Calculations on PtAg3 [Pm-3m] with r²SCAN yield a modulus of rigidity (G) of 37 GPa and an E-modulus of 102 GPa.

Calculations on cubic Sc3Au3Sb4 [I-43d, #220] (temperature: 300, bands: hse06, carriers: holes, doping: 19) with AMSET without the carriers' screening of phonons (r2SCAN's bands fitted to HSE06's, with spin-orbit coupling) yield an AMSET thermopower at 300 K for 10¹⁹ cm⁻³ hole doping of 496 μV K⁻¹, an AMSET-calculated p-type power factor maximized over carrier concentration at 300 K of 87.3 μW/(cm K²), a p-type PF_max (AMSET, best axis, 300 K) of 87.3 μW/(cm K²), a best-to-worst-axis S²σ ratio at 300 K from AMSET, at the hole concentration that maximises the best-axis S²σ of 1.0 and a peak p-type ZT at 300 K with an assumed lattice thermal conductivity of 1.28.

Calculations on beta-CrPO4 [Cmcm] (temperature: 300, grain: 20) with Boltzmann equation in r2SCAN+U yield a mean fractional linewidth ⟨Γ/ω⟩ at T = 300 K from the r2SCAN+U phonon Boltzmann equation of 0.66 % and a relative contribution of phonon coherences to the lattice thermal conductivity at 300 K (BTE, r2SCAN+U) of 0.70 %.

Calculations on α-ThSi2-type LaSi2 [I41/amd] with r2SCAN, from the optical spectrum yield an ωp,intra of 4.97 eV.

With r²SCAN, we obtain for monoclinic Ag2AuGe2Si3P6 [Cm, #8] an atomic volume of 20 Å^3/atom.

With r2SCAN+D4, we obtain for trigonal Pt3As2Se9 [P31m, #157] a density of 7.04 g/cm³ and an energy relative to competing phases of 12 meV/atom.

With r2SCAN+U, we obtain for monoclinic V2P2O7 [C2/m, #12] a density of 3.71 g/cm³ and an energy relative to competing phases of 23 meV/atom.

Calculations on LaAg3Zn2 [P6/mmm] with r²SCAN yield an atomic volume of 20 Å^3/atom.

Calculations on Pt4SeS3 [P-42m] with r²SCAN yield a modulus of rigidity (G) of 32 GPa and an E-modulus of 89 GPa.

With Boltzmann equation in the hybrid HSE06, we obtain for monoclinic CrWO4 [C2/m, #12] (temperature: 300) a HSE06-BTE average phonon linewidth normalized by frequency at 300 K of 0.76 % and a κC/(κP + κC) at 300 K (phonon BTE, HSE06) of 1.00 %.

Calculations on tetragonal TiTa2O6 [P4_2/mnm, #136] (temperature: 300) with r2SCAN+U (remark: without scattering by spins) yield a largest eigenvalue of κ_lat (r2SCAN+U, phonon BTE, T = 300 K) of 8.85 W m-1 K-1, a r2SCAN+U BTE mean phonon thermal conductivity at 300 K neglecting phonon-isotope scattering of 8.18 W m-1 K-1, a κph,a (300 K, r2SCAN+U BTE) of 8.85 W m-1 K-1, a b-axis κL at 300 K from the phonon BTE with r2SCAN+U of 8.85 W m-1 K-1 and a lattice thermal conductivity along the c axis at 300 K (BTE, r2SCAN+U) of 6.77 W m-1 K-1.

With r²SCAN, we obtain for monoclinic Y2Pt6Ge [C2/m, #12] a ΔHf of -1.0 eV atom⁻¹.

With r²SCAN, we obtain for the (130) surface of YZr4N6 [Cmcm] a surface energy γ of 1.6 J m-2.

With r2SCAN+rVV10, we obtain for a (010)-oriented surface of orthorhombic PtGeSe [Pca2_1, #29] a surface energy γ of 0.9 J m-2.

With r2SCAN+U, we obtain for orthorhombic Cs2Cu2W3O12 [P2_12_12_1, #19] a ΔHf of -1.9 eV atom⁻¹.

With r²SCAN, we obtain for orthorhombic ScSbO4 [Cmmm, #65] (temperature: 300) a c-axis κ_lat at 300 K from first-principles Boltzmann transport (r²SCAN) of 52.52 W m-1 K-1.

Calculations on hexagonal YAs [P-6m2, #187] with Boltzmann transport at a constant relaxation time (r2SCAN's bands fitted to HSE06's, with spin-orbit coupling) yield a Seebeck coefficient at 600 K and a hole concentration of 10²⁰ cm⁻³ in the constant relaxation time approximation of 50 μV K⁻¹, an n-type power factor anisotropy at 600 K (best-axis peak over worst-axis value at the same doping) of 1.0, an n-type Fermi surface complexity factor Nv*K* at 10²⁰ cm⁻³ and 600 K of 10.8 and a complexity factor (p-type, 10²⁰ carriers/cm³, 600 K) of 3.0.

With r²SCAN, we obtain for rhombohedral LaFe6Ni2TlSb24 [R-3, #148] (temperature: 300) a c-axis κ_lat at 300 K from first-principles Boltzmann transport (r²SCAN) of 2.55 W m-1 K-1.

Calculations on Er3BiMgSe3 [Pm-3m] with r2SCAN+rVV10, from the optical spectrum yield an ωp,intra of 4.51 eV.

Calculations on MgCu2-type BaPd2 with r²SCAN yield a ΔHf of -0.6 eV atom⁻¹.

Calculations on HgGa2Si6S2 [P-3m1] with r2SCAN+rVV10 yield an atomic volume of 22 Å^3/atom.

Calculations on tetragonal VS2 [I-42d, #122] with r²SCAN yield an atomic volume of 24 Å^3/atom.

Calculations on hexagonal Sc2Si2Se [P-6m2, #187] with r²SCAN yield a net magnetic moment μ of 0.0 μB per atom.

Calculations on YCuZnAs2 [P3m1] with HSEsol yield a calculated direct band gap of 1.19 eV, a density of 6.40 g/cm³ and an energy relative to competing phases of -18 meV/atom.

With r²SCAN, we obtain for HgZnSiO4 [I-4] a hole effective mass in the lightest direction of 2.01 mₑ, a hole effective mass in the heaviest direction of 2.80 mₑ, an absolute VBM offset between spin channels of 0.00 eV and a VB1–VB2 splitting at the VBM of 0.53 eV.

Calculations on CaGeO3 garnet with r2SCAN with independent particles and HSE06's gap, where absorption reaches 1 per μm (remark: by direct transitions alone, 0.31 eV above the indirect gap) yield an E(α = 1 μm⁻¹) of 4.94 eV.

With r²SCAN, we obtain for tetragonal Pd2Ag3Zn [P4/mmm, #123] a density of 10.56 g/cm³, an energy relative to competing phases of -2 meV/atom, a crystal binding energy relative to isolated atoms of 3.30 eV atom⁻¹ and a DOS at the Fermi level of 0.23 per eV per atom.

Calculations on the (10-10) surface of PoTe [P3221] with r2SCAN+rVV10 yield an ionization potential of 4.8 eV.

Calculations on orthorhombic RbB2AsO6 [Pna2_1, #33] (temperature: 300, mass of: As, mass: 31.0) with Boltzmann equation in r2SCAN, with As's mass set to 31 yield an orientation-averaged phonon thermal conductivity at 300 K from the Boltzmann transport equation using r²SCAN and a modified mass for one element of 1.32 W m-1 K-1, a lattice thermal conductivity along the most conductive direction at 300 K (BTE, r2SCAN, atomic mass of one element changed) of 2.29 W m-1 K-1, a smallest principal component of the lattice thermal conductivity tensor at 300 K from the Boltzmann transport equation with r²SCAN and a modified mass for one element of 0.31 W m-1 K-1, a κL,max/κL,min at 300 K (r²SCAN, BTE, mass of one element modified) of 7.44, an isotopically pure average lattice thermal conductivity at 300 K (r2SCAN, BTE, one element's mass changed) of 1.37 W m-1 K-1 and a mean relative phonon linewidth at 300 K (BTE, r2SCAN, one element's mass changed) of 4.95 %.

With r2SCAN+U, we obtain for Pt2TiO6 [Pnnm] a relative weight of four-phonon processes in the scattering of heat-conducting phonons at 300 K (r2SCAN+U Boltzmann transport) of 5.1 % and a r2SCAN+U lattice thermal conductivity divided by linear CTE at 300 K of 4.32 MW/m.

Calculations on orthorhombic Cr2O3F [Pmn2_1, #31] with r²SCAN (remark: the magnetic order is undecided) yield a net magnetic moment μ of 0.8 μB per atom.

Calculations on VOs7 [P-6m2] with r²SCAN yield an atomic volume of 14 Å^3/atom.